Calculated properties

Crystal	Space group	System	Theory	Result
Mg-Ag compound MgAg₇	Fm3̄m	-	r²SCAN	net magnetization 0.00 μB per atom
Be₄Mg₂CO₄	I4/mmm	-	r²SCAN	shear modulus 115 GPa; Young's modulus E 270 GPa
ZnPd3O7	R-3	temperature: 300	r²SCAN	r2SCAN Boltzmann-transport lattice thermal conductivity κl along the best-conducting direction at 300 K 51.76 W/(m·K); isotopically pure average lattice thermal conductivity at 300 K (r2SCAN, BTE) 38.87 W/(m·K); relative weight of four-phonon processes in the scattering of heat-conducting phonons at 300 K (r2SCAN Boltzmann transport) 6.0 %; Λ at κ_cum/κL = 0.5 (r2SCAN phonon BTE, 300 K) 252.0 nm; aa component of the lattice thermal conductivity tensor at 300 K (BTE with r2SCAN force constants) 51.76 W/(m·K); lattice thermal conductivity along the b axis at 300 K (BTE, r2SCAN) 51.76 W/(m·K)
gallium hafnium molybdenum oxide GaHfMo₃O₈	P6₃mc	-	r²SCAN+U	cell volume per atom 12.3 Å3/atom
titanium ruthenium osmium phosphide Ti₃Ru₂OsP₃	Amm2	-	r²SCAN+rVV10	bulk modulus K 248 GPa
GdNi2O4	Fd-3m	-	r²SCAN	cell volume per atom 11.7 Å3/atom
spinel Ni₃O₄	-	-	r²SCAN	cell volume per atom 9.5 Å3/atom
magnesium aluminum tantalum oxide Mg₂AlTaO₆	R3	-	HSE06	calculated band gap Eg 6.28 eV
tin oxide Sn₁₆O₃₁	Fmm2	-	r²SCAN	net magnetization 0.00 μB per atom
Co-Pt compound Co₅Pt	Cmmm	(111)-oriented surface	r²SCAN	workfunction 4.56 eV
InGeSe	R3̄m	-	HSE06	calculated lowest direct bandgap 0.75 eV
TlLaMo2O8	I-4	-	r²SCAN with independent particles and HSE06's gap, at 589 nm	birefringence at 589 nm (if below the direct band gap) 0.079; refractive index at 589 nm (for photon energies below the direct gap) 2.28
HfGeSi	Cmcm	-	r²SCAN	net magnetization 0.00 μB per atom
aluminum tungsten oxide Al₂WO₆	P4₂/mnm	temperature: 300	r²SCAN	r2SCAN Boltzmann-transport lattice thermal conductivity κl along the best-conducting direction at 300 K 14.71 W/(m·K); isotopically pure average lattice thermal conductivity at 300 K (r2SCAN, BTE) 14.23 W/(m·K); relative weight of four-phonon processes in the scattering of heat-conducting phonons at 300 K (r2SCAN Boltzmann transport) 3.1 %; Λ at κ_cum/κL = 0.5 (r2SCAN phonon BTE, 300 K) 60.0 nm; aa component of the lattice thermal conductivity tensor at 300 K (BTE with r2SCAN force constants) 14.71 W/(m·K); lattice thermal conductivity along the b axis at 300 K (BTE, r2SCAN) 14.71 W/(m·K)
rock-salt HgSe	Fm-3m	-	r²SCAN	net magnetization 0.00 μB per atom
BiSiSe2	R-3m	-	G₀W₀@r²SCAN	G0W0 quasiparticle lifetime of electrons 2 eV above the Fermi level 4.3 fs; mean free path for inelastic scattering of 2 eV electrons at the G0W0 level 2.2 nm; mean free path for inelastic scattering of 5 eV electrons at the G0W0 level 1.3 nm; quasihole lifetime at 2 eV from one-shot GW 14.8 fs; G0W0 hole inelastic mean free path at 2 eV 8.5 nm